Calculated properties

[HSE06] D019 Ir3Mo, Ta substitutional on Mo (Ta_Mo), 1 in 6: D(E) averaged from about 0.4 eV below to about 0.4 eV above E_F = 0.447 states/eV per atom
[r²SCAN+D3(BJ)-ATM] BGe5N8 (P1, no. 1), far pair (remark: doubtful: the moment doesn't fit the electron count, so bands are partly filled on this k-mesh): total spin moment m_s of the cell = 1.5 Bohr magnetons, highest spin magnetic moment among all atomic sites = 0.472 Bohr magnetons
[HSE06] InZn2LaMg (I-4m2, no. 119) (remark: doubtful: it includes the strain energy of another functional's geometry): heat of formation = -0.42 eV per atom
[r2SCAN] Ni4MnGe, (100)-oriented slab, about 11 Å thick (on the ordered crystal's own axes): net magnetization = 0.83 μB per atom
[r2SCAN] rubidium chlorochromate (P21/c, no. 14), neutral interstitial Li (Li_i), 24-atom cell: total spin moment m_s of the cell = 1 Bohr magnetons, highest spin magnetic moment among all atomic sites = 0.552 Bohr magnetons
[r²SCAN+rVV10] NiFeCoO4 (Imma, no. 74), neutral vacant Ni site (Va_Ni), 28-atom cell: total spin moment m_s of the cell = 24 Bohr magnetons, highest spin magnetic moment among all atomic sites = 3.748 Bohr magnetons
[rVV10] 3R-niobium(IV) selenide: D(E) averaged from about 0.4 eV below to about 0.4 eV above E_F = 0.758 states/eV per atom
[r²SCAN+D3(BJ)] Zr4ZnInC2 (P-6m2): V/N = 17.5 Å³ per atom
[PBEsol] Ga3In3PSb5 (Cm, no. 8): heat of formation = -0.11 eV per atom
[HISS] Sb4Te3 (R-3m): calculated energy separation between the highest filled and lowest empty states = 0.132 eV
[HSE06] InLuSe2 (Cm, no. 8): calculated bandgap = 1.10 eV
[BLYP] Bi2AgSbTe4 (I4/mmm, no. 139): calculated bandgap = 0.00 eV
[PBEsol] CoPd, (0001) film, about 8 Å thick ({111} on the underlying cubic axes), with Ru for the outermost Pd: mean NN distance = 2.483 Å, thickness t measured between outermost atomic centres = 5.903 Å, distance from a substituent to the closest unsubstituted atom of the slab = 2.483 Å
[r²SCAN+rVV10] ZnIr2Y3Mg3 (P31m, no. 157): D(E) averaged from about 0.4 eV below to about 0.4 eV above E_F = 0.598 states/eV per atom
[r2SCAN] GaRhHfMg (F-43m, no. 216): D(E) averaged from about 0.4 eV below to about 0.4 eV above E_F = 0.420 states/eV per atom
[PBEsol] Zn5FeSc6 (Immm, no. 71), (001)-oriented surface, 13.7 Å film: D(E) averaged from about 0.2 eV below to about 0.2 eV above E_F = 0.838 states/eV per atom